Within rev-vdW-DF2//r²SCAN+rVV10, the reaction Mg-O-H* + LaCp3 → Mg-O-La(C5H5)2* + CpH (next cycle's ligand exchange; following O-H* + MgCp2 → O-Mg(C5H5)* + CpH and then O-Mg(C5H5)* + H2O → O-Mg(OH)* + CpH; the grafted Mg is bonded to two O and one OH of the surface) on α-cristobalite SiO2(101) with 4.9 single silanols per nm² (1.63 nm² cell) (remark: r2SCAN+rVV10 missed its lab check on barriers; the reference surface relaxed to a lower form; the starting fragment isn't quite the equation's) is found to have an E(TS) − E(adsorbed reactants) of 0.39 eV, an E_TS relative to the separated reactants of -0.83 eV, a reverse activation energy relative to the adsorbed products of 0.50 eV and a largest energy rise from any state to any later state along the reaction coordinate, including product desorption of 0.39 eV.
Within rev-vdW-DF2//r²SCAN+rVV10, the etch step (*Si)(*SiH)SiF2 + HF(g) + HF(g) → (*Si)SiF3 + *SiH2 + HF(g) (HF breaking the Si-Si chain bond, with a second HF as the proton's relay; once the site has reacted with 1 HF) on H-Si(110) surface with each top Si atom singly terminated (1.25 nm² cell) (remark: r2SCAN+rVV10 missed its lab check on barriers; a lower path may exist; other bonds change too) is found to have an E(TS) − E(adsorbed reactants) of 1.47 eV, a barrier height relative to the separated reactants of 0.82 eV and a reverse activation energy relative to the adsorbed products of 1.69 eV.
The reaction Ge-H* + SiH2Cl2 → Ge-SiH2Cl* + HCl (ligand exchange on a hydrogen-ended surface) on Ge(100) (2×1) surface with two H per dimer, one on each dimer atom (1.28 nm² cell) was studied in r²SCAN+rVV10 (remark: not checked against measurements), where its surface reaction barrier from the adsorbed reactant, E_act equals 1.67 eV, its transition state energy with respect to the isolated reactants equals 1.38 eV, its reverse activation energy from the adsorbed products equals 1.10 eV and its overall barrier height, largest energy difference between any state and a later, higher one, counting desorption equals 1.67 eV.
Within HSE06-D3(BJ)//r²SCAN+rVV10 with a CCSD(T) cluster correction, the etch step (*N)2(*NH)SiH + HF(g) → (*N)2(*NH)SiF + H2(g) (HF replacing H) on β-Si3N4(0001) with 6.0 NH2 and 6.0 NH per nm² (1.50 nm² cell) (remark: r2SCAN+rVV10 missed its lab check on barriers) is found to have an E(TS) − E(adsorbed reactants) of 2.05 eV.